crystal  theory  remark  segregation energy from its most stable site in bulk Rh (negative if bound) [eV]
Ta GB diffusion in fcc Rh (along the Σ3(111)[11̄0] STGB)  GGA-PBEsol  the same calculation in r2SCAN missed its lab check  -0.08